First-principles data

Task: estimate the r²SCAN with a full core hole result for an O atom (neighbours Ga at 1.85 Å (which has 4 O), Ga at 1.88 Å (4 O), Ga at 1.91 Å (4 O)) in amorphous gallium zinc oxide with an atomic Ga:Zn ratio of 1:1 (defect-free, quenched sample 7, 1 eV broadening, energy scale calibrated to ZnO's measured peak) (remark: not checked against measurements; a learned potential made the glass).
Answer: maximum cross-section σ_max of the 1st of 3 O K-edge absorption peaks 1.28 Mb, X-ray absorption cross-section σ at the 2nd of 3 O K-edge peaks 1.29 Mb and O K-edge XAS peak height (absolute cross section, 3rd of 3 peaks) 0.35 Mb

Q: What does r²SCAN with half a core hole give for an O atom (neighbours Ga at 1.83 Å (which has 5 O), Ga at 1.96 Å (5 O), In at 2.26 Å (5 O)) in amorphous multicomponent oxide with In, Ga and Zn cations in a mole ratio of 2:3:1 (defect-free, quenched sample 1, rearranged to a lower form, 1 eV broadening, energy scale calibrated to ZnO's measured peak) (remark: not checked against measurements; a learned potential made the glass)?
A: The maximum cross-section σ_max of the 1st of 2 O K-edge absorption peaks is 0.92 Mb and the X-ray absorption cross-section σ at the 2nd of 2 O K-edge peaks is 1.36 Mb.

Q: What does LAK with a full core hole on r²SCAN geometries give for an O atom (neighbours Ga at 1.85 Å (which has 4 O), Ga at 1.90 Å (3 O), In at 2.16 Å (5 O); 2.93 Å from the defect) at an O vacancy (charge 0; the missing O was bonded to 1 In, 1 Ga and 1 Zn; nearest metals Ga at 1.6 Å, Zn at 1.6 Å, In at 1.9 Å, Ga at 3.5 Å and Ga at 3.6 Å) in melt-quenched amorphous InGaZnO4 (quench rate 3 K/ps) (1 eV broadening, energy scale calibrated to ZnO's measured peak) (remark: not checked against measurements; a learned potential made the glass)?
A: The maximum cross-section σ_max of the 1st of 3 O K-edge absorption peaks is 1.17 Mb, the X-ray absorption cross-section σ at the 2nd of 3 O K-edge peaks is 0.84 Mb and the O K-edge XAS peak height (absolute cross section, 3rd of 3 peaks) is 0.52 Mb.

Q: What does LAK with a full core hole on r²SCAN geometries give for an O atom (neighbours In at 2.14 Å (which has 5 O), In at 2.21 Å (5 O), In at 2.27 Å (5 O), In at 2.31 Å (6 O)) in amorphous indium gallium oxide with an atomic In:Ga ratio of 3:1 (defect-free, quenched sample 6, 1 eV broadening, energy scale calibrated to ZnO's measured peak) (remark: not checked against measurements; a learned potential made the glass)?
A: The maximum cross-section σ_max of the 1st of 2 O K-edge absorption peaks is 1.16 Mb and the X-ray absorption cross-section σ at the 2nd of 2 O K-edge peaks is 0.70 Mb.

Q: What does LAK with a full core hole on r²SCAN geometries give for an O atom (neighbours Ga at 1.81 Å (which has 4 O), Ga at 1.86 Å (4 O), Ga at 2.11 Å (5 O)) in amorphous indium gallium oxide with an atomic In:Ga ratio of 1:5 (defect-free, quenched sample 6, 1 eV broadening, energy scale calibrated to ZnO's measured peak) (remark: not checked against measurements; a learned potential made the glass)?
A: The maximum cross-section σ_max of the 1st of 3 O K-edge absorption peaks is 1.08 Mb, the X-ray absorption cross-section σ at the 2nd of 3 O K-edge peaks is 0.87 Mb and the O K-edge XAS peak height (absolute cross section, 3rd of 3 peaks) is 0.46 Mb.

Q: What does r²SCAN with a full core hole give for an O atom (neighbours Ga at 1.86 Å (which has 4 O), Ga at 1.92 Å (5 O), Zn at 2.09 Å (5 O), Ga at 2.20 Å (6 O)) in amorphous Ga-Zn oxide (Ga:Zn = 5:1) (defect-free, quenched sample 3, 1 eV broadening, energy scale calibrated to ZnO's measured peak) (remark: not checked against measurements; a learned potential made the glass)?
A: The maximum cross-section σ_max of the 1st of 4 O K-edge absorption peaks is 1.17 Mb, the X-ray absorption cross-section σ at the 2nd of 4 O K-edge peaks is 0.80 Mb, the O K-edge XAS peak height (absolute cross section, 3rd of 4 peaks) is 0.81 Mb and the photoabsorption cross-section σ at O K-edge peak 4 of 4 is 0.42 Mb.

Q: What does LAK with a full core hole on r²SCAN geometries give for an O atom (neighbours Ga at 2.01 Å (which has 4 O), In at 2.17 Å (5 O), In at 2.19 Å (6 O), In at 2.22 Å (5 O); 1.63 Å from the defect) at an O vacancy (charge +2; the missing O was bonded to 4 In; nearest metals In at 2.1 Å, In at 2.2 Å, In at 2.2 Å, In at 2.2 Å and Ga at 3.4 Å) in amorphous indium gallium oxide with an atomic In:Ga ratio of 1:1 (1 eV broadening, energy scale calibrated to ZnO's measured peak) (remark: not checked against measurements; a learned potential made the glass)?
A: The maximum cross-section σ_max of the 1st of 4 O K-edge absorption peaks is 1.21 Mb, the X-ray absorption cross-section σ at the 2nd of 4 O K-edge peaks is 0.81 Mb, the O K-edge XAS peak height (absolute cross section, 3rd of 4 peaks) is 0.49 Mb and the photoabsorption cross-section σ at O K-edge peak 4 of 4 is 0.36 Mb.

Q: What does r²SCAN with a full core hole give for an O atom (neighbours Ga at 1.80 Å (which has 4 O), Zn at 2.08 Å (4 O), In at 2.12 Å (5 O)) in amorphous multicomponent oxide with In, Ga and Zn cations in a mole ratio of 4:2:3 (defect-free, quenched sample 6, 1 eV broadening, energy scale calibrated to ZnO's measured peak) (remark: not checked against measurements; a learned potential made the glass)?
A: The maximum cross-section σ_max of the 1st of 3 O K-edge absorption peaks is 1.17 Mb, the X-ray absorption cross-section σ at the 2nd of 3 O K-edge peaks is 0.38 Mb and the O K-edge XAS peak height (absolute cross section, 3rd of 3 peaks) is 0.49 Mb.

Task: estimate the LAK with a full core hole on r²SCAN geometries result for an O atom (neighbours Ga at 1.89 Å (which has 5 O), Ga at 1.98 Å (5 O), In at 2.12 Å (5 O)) in amorphous indium gallium oxide with an atomic In:Ga ratio of 2:1 (defect-free, quenched sample 6, 1 eV broadening, energy scale calibrated to ZnO's measured peak) (remark: not checked against measurements; a learned potential made the glass).
Answer: maximum cross-section σ_max of the 1st of 3 O K-edge absorption peaks 1.30 Mb, X-ray absorption cross-section σ at the 2nd of 3 O K-edge peaks 0.91 Mb and O K-edge XAS peak height (absolute cross section, 3rd of 3 peaks) 0.36 Mb

Q: What does LAK with a full core hole on r²SCAN geometries give for an O atom (neighbours Ga at 1.82 Å (which has 4 O), Ga at 1.87 Å (4 O), Ga at 2.19 Å (5 O); 2.62 Å from the defect) at an O vacancy (charge +2; the missing O was bonded to 2 Ga and 1 Zn; nearest metals Ga at 1.6 Å, Ga at 2.4 Å, Zn at 2.7 Å, Ga at 3.0 Å and Ga at 3.5 Å) in amorphous In-Ga-Zn oxide (In:Ga:Zn = 1:4:1) (1 eV broadening, energy scale calibrated to ZnO's measured peak) (remark: not checked against measurements; a learned potential made the glass; includes a lasting rearrangement of the glass)?
A: The maximum cross-section σ_max of the 1st of 3 O K-edge absorption peaks is 1.04 Mb, the X-ray absorption cross-section σ at the 2nd of 3 O K-edge peaks is 0.97 Mb and the O K-edge XAS peak height (absolute cross section, 3rd of 3 peaks) is 0.61 Mb.

Q: What does r²SCAN with a full core hole give for an O atom (neighbours Ga at 1.82 Å (which has 4 O), Ga at 1.91 Å (4 O), Ga at 2.00 Å (5 O)) in amorphous Ga2O3 (defect-free, quenched sample 5, 1 eV broadening, energy scale calibrated to ZnO's measured peak) (remark: not checked against measurements; a learned potential made the glass)?
A: The maximum cross-section σ_max of the 1st of 3 O K-edge absorption peaks is 1.23 Mb, the X-ray absorption cross-section σ at the 2nd of 3 O K-edge peaks is 0.97 Mb and the O K-edge XAS peak height (absolute cross section, 3rd of 3 peaks) is 0.58 Mb.

Task: estimate the r²SCAN with a full core hole result for an O atom (of a hydroxyl; neighbours Zn at 2.06 Å (which has 4 O), Zn at 2.21 Å (4 O), Zn at 2.30 Å (5 O); H at 0.973 Å; 0.97 Å from the defect) at interstitial H (charge +1; as a hydroxyl; nearest metals Zn at 2.5 Å, Zn at 2.5 Å, Zn at 2.7 Å, Zn at 2.9 Å and Zn at 3.2 Å) in amorphous Ga-Zn oxide (Ga:Zn = 1:2) (1 eV broadening, energy scale calibrated to ZnO's measured peak) (remark: not checked against measurements; a learned potential made the glass; includes a lasting rearrangement of the glass).
Answer: maximum cross-section σ_max of the 1st of 2 O K-edge absorption peaks 1.61 Mb and X-ray absorption cross-section σ at the 2nd of 2 O K-edge peaks 1.02 Mb

Task: estimate the LAK with a full core hole on r²SCAN geometries result for an O atom (neighbours Ga at 1.85 Å (which has 5 O), Zn at 1.93 Å (4 O), Zn at 2.02 Å (4 O)) in amorphous Ga-Zn oxide (Ga:Zn = 2:1) (defect-free, quenched sample 5, 1 eV broadening, energy scale calibrated to ZnO's measured peak) (remark: not checked against measurements; a learned potential made the glass).
Answer: maximum cross-section σ_max of the 1st of 3 O K-edge absorption peaks 1.21 Mb, X-ray absorption cross-section σ at the 2nd of 3 O K-edge peaks 0.52 Mb and O K-edge XAS peak height (absolute cross section, 3rd of 3 peaks) 0.44 Mb

Task: estimate the r²SCAN with a full core hole result for an O atom (neighbours Ga at 1.84 Å (which has 4 O), Zn at 2.01 Å (3 O), Zn at 2.07 Å (4 O), In at 2.23 Å (6 O); 2.29 Å from the defect) at an O vacancy (charge +2; the missing O was bonded to 1 Ga and 2 Zn; nearest metals Zn at 2.0 Å, Ga at 2.4 Å, Zn at 2.7 Å, Zn at 2.8 Å and Ga at 3.3 Å) in amorphous multicomponent oxide with In, Ga and Zn cations in a mole ratio of 2:1:3 (1 eV broadening, energy scale calibrated to ZnO's measured peak) (remark: not checked against measurements; a learned potential made the glass; includes a lasting rearrangement of the glass).
Answer: maximum cross-section σ_max of the 1st of 2 O K-edge absorption peaks 1.01 Mb and X-ray absorption cross-section σ at the 2nd of 2 O K-edge peaks 1.08 Mb

Task: estimate the r²SCAN with half a core hole result for an O atom (neighbours In at 2.05 Å (which has 4 O), In at 2.15 Å (5 O), In at 2.25 Å (5 O), In at 2.38 Å (6 O); 2.63 Å from the defect) at an O vacancy (charge +2; the missing O was bonded to 2 In and 2 Zn; nearest metals Zn at 2.3 Å, In at 2.4 Å, In at 2.4 Å, Zn at 2.7 Å and In at 3.8 Å) in amorphous indium zinc oxide with an atomic In:Zn ratio of 5:1 (1 eV broadening, energy scale calibrated to ZnO's measured peak) (remark: not checked against measurements; a learned potential made the glass).
Answer: maximum cross-section σ_max of the 1st of 3 O K-edge absorption peaks 1.07 Mb, X-ray absorption cross-section σ at the 2nd of 3 O K-edge peaks 0.66 Mb and O K-edge XAS peak height (absolute cross section, 3rd of 3 peaks) 0.73 Mb

Task: estimate the LAK with a full core hole on r²SCAN geometries result for an O atom (neighbours In at 2.02 Å (which has 5 O), In at 2.06 Å (6 O), In at 2.12 Å (6 O)) in amorphous multicomponent oxide with In, Ga and Zn cations in a mole ratio of 2:1:1 (defect-free, quenched sample 6, 1 eV broadening, energy scale calibrated to ZnO's measured peak) (remark: not checked against measurements; a learned potential made the glass).
Answer: maximum cross-section σ_max of the 1st of 3 O K-edge absorption peaks 0.86 Mb, X-ray absorption cross-section σ at the 2nd of 3 O K-edge peaks 0.86 Mb and O K-edge XAS peak height (absolute cross section, 3rd of 3 peaks) 0.44 Mb

Q: What does r²SCAN with a full core hole give for an O atom (neighbours Zn at 1.92 Å (which has 4 O), Zn at 1.98 Å (5 O), In at 2.07 Å (6 O)) in amorphous indium zinc oxide with an atomic In:Zn ratio of 1:2 (defect-free, quenched sample 3, 1 eV broadening, energy scale calibrated to ZnO's measured peak) (remark: not checked against measurements; a learned potential made the glass)?
A: The maximum cross-section σ_max of the 1st of 3 O K-edge absorption peaks is 1.22 Mb, the X-ray absorption cross-section σ at the 2nd of 3 O K-edge peaks is 0.59 Mb and the O K-edge XAS peak height (absolute cross section, 3rd of 3 peaks) is 0.49 Mb.

Task: estimate the r²SCAN with a full core hole result for an O atom (neighbours Ga at 1.85 Å (which has 4 O), In at 2.08 Å (6 O), In at 2.14 Å (5 O), In at 2.59 Å (5 O)) in amorphous In-Ga-Zn oxide (In:Ga:Zn = 3:1:1) (defect-free, quenched sample 8, 1 eV broadening, energy scale calibrated to ZnO's measured peak) (remark: not checked against measurements; a learned potential made the glass).
Answer: maximum cross-section σ_max of the 1st of 2 O K-edge absorption peaks 1.18 Mb and X-ray absorption cross-section σ at the 2nd of 2 O K-edge peaks 0.89 Mb

Task: estimate the r²SCAN with a full core hole result for an O atom (of a hydroxyl; neighbours Ga at 1.93 Å (which has 4 O), In at 2.33 Å (6 O), In at 2.60 Å (6 O); H at 0.973 Å; 0.97 Å from the defect) at interstitial H (charge +1; as a hydroxyl; nearest metals Ga at 2.4 Å, Zn at 2.7 Å, In at 2.7 Å, Ga at 2.8 Å and In at 3.2 Å) in amorphous In-Ga-Zn oxide (In:Ga:Zn = 3:2:1) (1 eV broadening, energy scale calibrated to ZnO's measured peak) (remark: not checked against measurements; a learned potential made the glass).
Answer: maximum cross-section σ_max of the 1st of 4 O K-edge absorption peaks 1.48 Mb, X-ray absorption cross-section σ at the 2nd of 4 O K-edge peaks 1.21 Mb, O K-edge XAS peak height (absolute cross section, 3rd of 4 peaks) 0.34 Mb and photoabsorption cross-section σ at O K-edge peak 4 of 4 0.38 Mb

Q: What does r²SCAN with a full core hole give for an O atom (neighbours Zn at 1.83 Å (which has 4 O), Zn at 1.90 Å (4 O), Zn at 1.90 Å (4 O); 3.15 Å from the defect) at an O vacancy (charge 0; the missing O was bonded to 4 Zn; nearest metals Zn at 1.4 Å, Zn at 1.9 Å, Zn at 1.9 Å, Ga at 3.3 Å and Zn at 3.5 Å) in amorphous Ga-Zn oxide (Ga:Zn = 1:5) (1 eV broadening, energy scale calibrated to ZnO's measured peak) (remark: not checked against measurements; a learned potential made the glass)?
A: The maximum cross-section σ_max of the 1st of 3 O K-edge absorption peaks is 0.72 Mb, the X-ray absorption cross-section σ at the 2nd of 3 O K-edge peaks is 0.99 Mb and the O K-edge XAS peak height (absolute cross section, 3rd of 3 peaks) is 0.43 Mb.

Q: What does r²SCAN with half a core hole give for an O atom (neighbours Ga at 1.87 Å (which has 4 O), Ga at 1.87 Å (4 O), Zn at 1.92 Å (4 O)) in amorphous In-Ga-Zn oxide (In:Ga:Zn = 1:1:2) (defect-free, quenched sample 7, rearranged to a lower form, 1 eV broadening, energy scale calibrated to ZnO's measured peak) (remark: not checked against measurements; a learned potential made the glass)?
A: The σ_abs at the only O K-edge peak is 1.35 Mb.

Task: estimate the LAK with a full core hole on r²SCAN geometries result for an O atom (neighbours Ga at 1.84 Å (which has 5 O), Zn at 1.99 Å (5 O), Zn at 2.06 Å (5 O), In at 2.11 Å (5 O)) in amorphous In-Ga-Zn oxide (In:Ga:Zn = 5:1:6) (defect-free, quenched sample 5, 1 eV broadening, energy scale calibrated to ZnO's measured peak) (remark: not checked against measurements; a learned potential made the glass).
Answer: maximum cross-section σ_max of the 1st of 3 O K-edge absorption peaks 1.12 Mb, X-ray absorption cross-section σ at the 2nd of 3 O K-edge peaks 0.58 Mb and O K-edge XAS peak height (absolute cross section, 3rd of 3 peaks) 0.61 Mb

Q: What does LAK with a full core hole on r²SCAN geometries give for an O atom (neighbours Zn at 1.92 Å (which has 4 O), In at 2.05 Å (5 O), In at 2.12 Å (5 O); 2.5 Å from the defect) at an O vacancy (charge +2; the missing O was bonded to 3 In and 1 Zn; nearest metals In at 2.3 Å, In at 2.5 Å, In at 2.6 Å, In at 2.8 Å and Zn at 2.9 Å) in amorphous In-Zn oxide (In:Zn = 2:1) (1 eV broadening, energy scale calibrated to ZnO's measured peak) (remark: not checked against measurements; a learned potential made the glass; includes a lasting rearrangement of the glass)?
A: The maximum cross-section σ_max of the 1st of 5 O K-edge absorption peaks is 0.81 Mb, the X-ray absorption cross-section σ at the 2nd of 5 O K-edge peaks is 0.77 Mb, the O K-edge XAS peak height (absolute cross section, 3rd of 5 peaks) is 0.64 Mb, the photoabsorption cross-section σ at O K-edge peak 4 of 5 is 0.51 Mb and the photoabsorption cross-section σ at O K-edge peak 5 of 5 is 0.39 Mb.

Q: What does r²SCAN with half a core hole give for an O atom (neighbours Ga at 1.83 Å (which has 5 O), Ga at 1.86 Å (5 O), In at 2.17 Å (6 O)) in amorphous indium gallium oxide with an atomic In:Ga ratio of 1:2 (defect-free, quenched sample 6, 1 eV broadening, energy scale calibrated to ZnO's measured peak) (remark: not checked against measurements; a learned potential made the glass)?
A: The maximum cross-section σ_max of the 1st of 2 O K-edge absorption peaks is 0.89 Mb and the X-ray absorption cross-section σ at the 2nd of 2 O K-edge peaks is 1.09 Mb.

Task: estimate the r²SCAN with a full core hole result for an O atom (neighbours Ga at 1.85 Å (which has 4 O), Zn at 2.00 Å (3 O), In at 2.05 Å (5 O), Zn at 2.42 Å (6 O); 2.78 Å from the defect) at an O vacancy (charge 0; the missing O was bonded to 1 In and 2 Zn; nearest metals Zn at 1.7 Å, Zn at 1.8 Å, In at 1.8 Å, In at 3.2 Å and Ga at 3.5 Å) in amorphous In-Ga-Zn oxide (In:Ga:Zn = 3:1:2) (1 eV broadening, energy scale calibrated to ZnO's measured peak) (remark: not checked against measurements; a learned potential made the glass).
Answer: maximum cross-section σ_max of the 1st of 5 O K-edge absorption peaks 1.06 Mb, X-ray absorption cross-section σ at the 2nd of 5 O K-edge peaks 0.98 Mb, O K-edge XAS peak height (absolute cross section, 3rd of 5 peaks) 0.64 Mb, photoabsorption cross-section σ at O K-edge peak 4 of 5 0.63 Mb and photoabsorption cross-section σ at O K-edge peak 5 of 5 0.36 Mb